* TiTaAlC (No. 164), P3̄m1-ordered, unlike-pair fraction 0%: DFT-PBE unit-cell parameter a 3.079 Å, unit cell dimension c 13.86 Å, theoretical density 7.813 g cm⁻³, average nearest-neighbor distance 2.329 Å